crystal & space group & case & theory & remark & hole effective mass (harmonic mean over directions) [mₑ] \\
\hline
Cu2InGaO4 & C2/m & +2% uniaxial strain along [001] & DFT-r2SCAN & doubtful & 2.549 \\
TiSn3S2Se6 & P3m1 & - & PBE+D3(BJ) & doubtful: the gap is so narrow that the bands may be inverted & 0.716 \\
TiSi$_{2}$C$_{3}$ & P3m1, trigonal & under biaxial strain of -3% in the (0001) plane & DFT-PBE & - & 0.832 \\
ZrSiC$_{2}$ & P3m1, trigonal & - & DFT-PBEsol & - & 1.009 \\